DFT results

zirconium silicate (I4_1/amd, No. 141), bismuth at the zirconium position (BiZr), atoms exchanged with reservoirs of the pure elements by rev-vdW-DF2 with HSE06 band edges (remark: not checked against measurements) -> midgap formation energy 7.85 eV, favored charge state for the Fermi level at the gap center -1 e
amorphous In-Zn mixed oxide with a molar In-to-Zn ratio of 1:2, O atom (neighbours Zn at 1.94 Å (which has 4 O), Zn at 1.95 Å (4 O), Zn at 2.02 Å (4 O), In at 2.30 Å (4 O); 3.5 Å from the defect) at an O vacancy (charge +1; the missing O was bonded to 1 In and 3 Zn; nearest metals In at 2.2 Å, Zn at 2.4 Å, Zn at 2.5 Å, Zn at 2.6 Å and Zn at 3.3 Å) by r2SCAN (remark: a learned potential made the glass; the structure isn't a minimum in HSE06; it may ionize in a larger cell; this form is never the stable one in HSE06) -> s-projected atomic spin population (PAW sphere) 0.007 electrons, atomic p spin population (PAW sphere) 0.061 electrons
non-crystalline InGaZnO4 formed by cooling at 3 kelvin per picosecond, O atom (bonded to 1 In, 2 Ga and 1 Zn; 3.12 Å from the defect) at an O vacancy (charge +2; the missing O was bonded to 3 In; nearest metals In at 2.3 Å, In at 2.6 Å, In at 2.7 Å, Ga at 2.8 Å and Ga at 3.1 Å) by HSE06 on r²SCAN geometries (remark: such values missed their lab check; a learned potential made the glass) -> ¹⁷O NMR quadrupolar coupling parameter C_Q 3.33 MHz
4H-silicon carbide, phosphorus–scandium defect pair (PC–ScSi), 4H polytype, charge +1, Cs but nearly C3v symmetry, atom: the defect's P, with 3 Si and 1 Sc as neighbours by PBEsol at r²SCAN's lattice -> highest local vibrational mode (LVM) frequency with only this atom allowed to move 436 1/cm
Pca2_1 ZrO2 (101) slab in vacuum (8 cation layers), polar axis c, with 1 × (O²⁻ added on the positive face and O²⁻ taken off on the negative face) per 37 Å² cell by HSE06 on r²SCAN+rVV10 geometries (remark: not checked against measurements; the k-mesh can miss a band edge) -> Eea relative to the bulk conduction-band edge (positively polarised face) 1.94 eV, electron affinity χ of the negatively poled surface, referenced to the bulk conduction band minimum 0.60 eV
gaseous GeH2(NMe2)2, name: bis(dimethylamino)germane by ωB97M-V//ωB97X-D3(BJ) (remark: not checked against measurements) -> vertical IE 8.11 eV, ionization energy (adiabatic) 7.42 eV
bixbyite indium(III) oxide (Ia-3, No. 206), aluminum at the indium position (AlIn), charge +1, spin 1/2, on the In site with 6 O at a mean 2.19 Å, about C2 symmetry, nucleus: O with 1 Al at 1.93 Å and 2 In at 2.33 to 2.34 Å, with the most spin, mean of 2 alike by HSE06 -> PAW-sphere p spin population of the atom 0.401 electrons
additional N atom in a-TiSi, in one cell, at the most stable site, with nearby atoms Si 1.85, Ti 2.08, Ti 2.09, Ti 2.10, Ti 2.14, Ti 2.16 Å away, without zero-point energy by r2SCAN (remark: not checked against measurements; a learned potential made the glass) -> solution energy per atom at the energetically most favourable site, relative to N2(g) -2.38 eV
the gas-phase reaction ZnH2 + NH3 → ZnH(NH2) + H2 by transition-state theory on CCSD(T)//PBE0-D3(BJ) (remark: not checked against measurements; the barrier from the reactants' complex may be much higher) -> log10 of the pseudo-first-order rate coefficient (s⁻¹) at 200 °C under 100 Pa of the co-reactant -6.5, log10 of the pseudo-first-order rate coefficient (s⁻¹) at 300 °C under 100 Pa of the co-reactant -4.5, log10 of the pseudo-first-order rate coefficient (s⁻¹) at 400 °C under 100 Pa of the co-reactant -3.2
Si(100)-(2×1):H with one H per dimer atom, reaction GeH4 → GeH3* + H* (opening one of the surface's Si-Si bonds), lateral cell area 1.18 nm², under 10 Pa of gas by transition-state theory on optB88-vdW//r²SCAN+rVV10 (remark: r2SCAN+rVV10 missed its lab check on sticking probabilities) -> Arrhenius parameter Ea for the rate constant from the adsorbed state at 250 °C 2.17 eV, common logarithm of the forward reaction rate coefficient (per second, from the adsorbed state) at 250 °C -8.4, log10(k_−1/s⁻¹) for the reverse step at 250 °C -9.5, log10 of the reaction probability at 250 °C -21.0
Sn atom at the [1-210]-axis symmetric tilt grain boundary on the (10-11) plane of hcp Ru, replacing Ru at the most compressed boundary site, coverage of one solute atom per 0.66 nm² by r2SCAN (remark: this method missed its lab check) -> solute segregation energy, referenced to a substitutional site in bulk Ru (negative values favour segregation) -0.22 eV
single gas-phase pair of neutral W and Re atoms, collision: head-on, energy: CM frame, electronic state: lowest found by scalar-relativistic LDA (remark: not checked against measurements) -> r_min at 300 eV 0.977 Å, r_min at 1000 eV 0.757 Å, r_min at 3000 eV 0.578 Å
originally adsorbate-free Ge(100) with buckled dimer rows in p(2×2) order, with 1.6 HBr nm⁻² added by adsorption, surface unit cell of 1.28 nm² by r²SCAN+rVV10 -> Bader charge state (average net charge) of newly added Br attached to 1 Ge -0.47 e, average Br–Ge bond length of added Br bonded to 1 Ge 2.334 Å
the gas-phase dissociation IrClBr2⁻ → IrBr2 + Cl⁻ by ωB97M-V//ωB97X-D3(BJ) (remark: not checked against measurements; a ground state's spin is unsure) -> E_diss at 0 K 2.38 eV
alpha-quartz silica, fluorine–tin defect pair (FO–SnSi), charge 0, spin 1/2, about C1 symmetry, nucleus: O with 1 Si at 1.61 Å and 1 Sn at 1.96 Å, 1.96 Å from the atom with the most spin by PBEsol on HSE06 geometries -> isotropic part of the ¹⁷O hyperfine tensor -46.8 MHz, anisotropic ¹⁷O hyperfine coupling constant b (A∥ = a + 2b) -19.8 MHz, nuclear quadrupole coupling constant of ¹⁷O -4.40 MHz, ∫(ρ↑ − ρ↓) dV over the atom's Voronoi cell 0.121 electrons
Ni_i (intralayer) in free-standing monolayer 2H-MoSe2 by HSE06 (remark: the same atoms are lower as another defect; a hybrid suits the metal reservoir poorly; not checked against measurements) -> E_f(q = 0), μ_Ni = μ(fcc Ni) 2.41 eV